Simulation summary

Compound  System  Functional  Remark  Result
amorphous Si3N4 with 4.3 NH2 and 4.3 NH per nm²  bis(ethylbenzene)molybdenum adsorbed on a full inhibitor layer of acetylacetone (enol) (bound by Hacac + NH2* → C5H7O2* + NH3; 3.4 per nm²), less one molecule per cell,, 1.16 nm² cell  r2SCAN+rVV10  crowded by its periodic images; one patch of a glass that a learned potential made; the slab has a lower form  shortest distance from the molecule's H to an inhibitor's O 2.46 Å; height of the precursor's Mo above the undisturbed layer's top heavy atom 2.0 Å; net Bader charge of the adsorbed molecule 0.01 e
a-Al2O3 slab with 7.2 surface OH per nm²  bis(ethylcyclopentadienyl)ruthenium adsorbed on a full inhibitor layer of acetic acid (bound by AcOH + OH* → C2H3O2* + H2O; 5.4 per nm²), supercell area of 1.11 nm²  r2SCAN+rVV10  crowded by its periodic images; one patch of a glass that a learned potential made; the reference layer relaxed to a lower form; the slab has a lower form  shortest distance from the molecule's H to an inhibitor's O 2.27 Å; height of the precursor's Ru above the undisturbed layer's top heavy atom 2.3 Å; net Bader charge of the adsorbed molecule 0.01 e
clean ruthenium (0001) surface  (cyclopentadienyl)tris(dimethylamido)hafnium adsorbed on a full inhibitor layer of benzaldehyde (bound by benzaldehyde → C7H5O* + ½ H2; 2.5 per nm²), supercell area of 1.57 nm²  r2SCAN+rVV10  -  shortest distance from the molecule's H to an inhibitor's O 2.32 Å; height of the precursor's Hf above the undisturbed layer's top heavy atom 0.7 Å; net Bader charge of the adsorbed molecule 0.02 e
bare W(110)  (cyclopentadienyl)tris(dimethylamido)hafnium adsorbed on a full inhibitor layer of benzaldehyde (bound by benzaldehyde → C7H5O* + ½ H2; 2.0 per nm²), 1.48 nm² cell  r2SCAN+rVV10  -  shortest distance from the molecule's H to an inhibitor's O 2.35 Å; height of the precursor's Hf above the undisturbed layer's top heavy atom 3.6 Å; net Bader charge of the adsorbed molecule 0.00 e
a-SiO2 slab with 4.1 surface OH per nm²  bis(ethylbenzene)molybdenum adsorbed on a full inhibitor layer of butylphosphonic acid (bound by BuPO3H2 + OH* → PC4H10O3* + H2O; 3.4 per nm²), less one molecule per cell,, supercell area of 1.45 nm²  r2SCAN+rVV10  a better pose may have been missed; one patch of a glass that a learned potential made; the slab has a lower form  shortest distance from the molecule's H to an inhibitor's O 2.44 Å; height of the precursor's Mo above the undisturbed layer's top heavy atom -2.0 Å; net Bader charge of the adsorbed molecule 0.04 e
bare Cu(111)  tricarbonyl(trimethylenemethane)ruthenium adsorbed on a full inhibitor layer of methanesulfonic acid (bound by MeSO3H → CH3SO3* + ½ H2; 5.4 per nm²), 1.48 nm² cell  r2SCAN+rVV10  the reference layer relaxed to a lower form  shortest distance from the molecule's H to an inhibitor's O 2.35 Å; height of the precursor's Ru above the undisturbed layer's top heavy atom 3.7 Å; net Bader charge of the adsorbed molecule 0.00 e